First-principles data

Crystal  Space group  Case  Method  Remark  Result
Pt<sub>3</sub>PdGeSi<sub>3</sub>  Pm  +3% equibiaxial strain in (100), other strain components zero  r2SCAN meta-GGA  -  DOS within ~0.2 eV of E<sub>F</sub> 0.270 states/eV per atom; strain energy 30.06 meV atom⁻¹; mean in-plane normal stress in the tension-positive convention 9.706 GPa
VNbC<sub>2</sub>  P-6m2  pressurized to 5 GPa  DFT (PBE)  -  atomic volume 10.3 A^3/atom
Cu<sub>2</sub>PbSnTe<sub>4</sub>  I-4  -  SevenNet-0 (machine-learned potential)  -  lowest optical-branch frequency at the BZ center (negative for an imaginary mode) 27.91 cm^-1
arsenic selenide (As<sub>2</sub>Se<sub>3</sub>)  C2/m  -2% uniaxial deformation along [001]  CHGNet 0.3.0+D3(BJ) (machine-learned potential)  doubtful: it relaxed to a cell whose proportions differ from the given one's by over 8%  strain energy 0.332 meV atom⁻¹; axial stress under uniaxial loading (tensile positive) -0.195 GPa
TiMoTe<sub>4</sub>  P-6m2  shear strain of +4.5% between the [11-20] and [0001] directions  rVV10  -  DOS within ~0.2 eV of E<sub>F</sub> 0.316 states/eV per atom; strain energy 1.830 meV atom⁻¹; shear stress 0.437 GPa
Co5Cu  P-3m1  -0.8% biaxial strain in the (0001) plane  DFT (PBE)  -  DOS within ~0.2 eV of E<sub>F</sub> 1.048 states/eV per atom; spin polarization near E<sub>F</sub> -69.77 %; largest single-site spin moment (m<sub>max</sub>) 1.648 μB; strain energy 1.939 meV atom⁻¹; mean in-plane normal stress in the tension-positive convention -3.620 GPa
ordered WSe<sub>0.25</sub>Te<sub>1.75</sub>  P3m1  -  rVV10  -  K<sub>0</sub> 42 GPa
IrPtSi2  Pmn21  -  SCAN  -  DOS within ~0.2 eV of E<sub>F</sub> 0.127 states/eV per atom
tetragonal strontium magnesium tungstate  -  -  DFT (PBE)  doubtful: it includes the strain energy of another functional's geometry  E<sub>f</sub> -2.74 eV/atom
Cs2Ni2Cl3I3  Cm  +1% uniaxial strain along [001]  DFT (PBE)  -  largest single-site spin moment (m<sub>max</sub>) 1.365 μB; strain energy 0.288 meV atom⁻¹; axial stress under uniaxial loading (tensile positive) 0.311 GPa
CoZn5O6  P3m1  +2% biaxial strain in the (0001) plane  DFT (PBEsol)  -  a 3.287 Å; cell length c 15.37 Å; crystal density 5.564 g/cc; average nearest-neighbour interatomic distance 1.978 Å; min. Co–1NN distance 1.956 Å; maximum distance from Co to its first-shell neighbors 1.973 Å
Re4Se5Te3  P3m1  on the lattice of W4Se5Te3  DFT-LDA  doubtful  largest single-site spin moment (m<sub>max</sub>) 0.089 μB
Sb<sub>2</sub>Fe<sub>2</sub>P<sub>3</sub>Cl<sub>3</sub>  Pmm2  -  SevenNet-l3i5 (machine-learned potential)  doubtful: it relaxed to a cell whose proportions differ from the given one's by over 8%  E<sub>f</sub> -0.09 eV/atom
ZrSSe  P3m1  -  HSE06 hybrid DFT  -  calculated direct gap E<sub>g</sub>,dir 1.934 eV
CsSrFe4As4  C2/m  -  SevenNet-l3i5 (machine-learned potential)  -  E<sub>f</sub> -0.39 eV/atom
ordered GdGa<sub>1.5</sub>Al<sub>3.5</sub>  P6<sub>3</sub>22  -  PBE+U  -  largest single-site spin moment (m<sub>max</sub>) 6.960 μB
Al2SbAs  P-4m2  -  SevenNet-l3i5 (machine-learned potential)  -  elastic modulus C<sub>44</sub> 27.44 GPa; Poisson's ratio (Hill) 0.328; Vickers hardness predicted by an empirical model 3.434 GPa; speed of sound (longitudinal, polycrystalline) 4.818 km/s; aggregate shear-wave velocity V<sub>S</sub> 2.439 km/s; Debye temperature Θ<sub>D</sub> from the average sound velocity 270.6 K
ordered Ba<sub>0.5</sub>Ca<sub>0.5</sub>GaBi  P2/m  -  DFT (PBEsol)  -  min. Ba–1NN distance 3.658 Å; maximum distance from Ba to its first-shell neighbors 3.719 Å
B2 AlRu  Pm-3m  -  DFT (PBE)  -  DOS within ~0.2 eV of E<sub>F</sub> 0.824 states/eV per atom; mean Fermi speed 5.374 10⁵ m/s
SrAl<sub>2</sub>HfO<sub>6</sub>  Imm2  (100) in-plane biaxial strain of +2%  PET-OMat-S (machine-learned potential)  -  strain energy 9.749 meV atom⁻¹; mean in-plane normal stress in the tension-positive convention 7.029 GPa
AgLi<sub>3</sub>H<sub>8</sub>N<sub>4</sub>  I-4  (001) in-plane biaxial strain of -1.5%  AM05  -  atomic volume 8.4 A^3/atom
NiAs-type SnCu  -  -  PW91  -  E<sub>f</sub> -0.02 eV/atom
Pb2ZrTiO6  Amm2  -  B3LYP  -  calculated energy band gap 3.88 eV
SiGe  P63/mmc  -  MS2  -  atomic volume 17.6 A^3/atom